[DFT (PBE)] SiO2 in P6222, +0.8% biaxial strain in the (10-10) plane: electron effective mass m* = 0.52 m_0; vs experimental value: SiO2 (amorphous): electron mass = 0.5 m_e (film, tunnelling effective mass, thermally grown thin oxide, Fowler-Nordheim tunnelling)
[r2SCAN meta-GGA] Ti2IrPdSi4 in Pm: shortest Si–neighbor distance in the first coordination shell = 2.401 angstrom, maximum first-shell bond length around silicon = 2.942 angstrom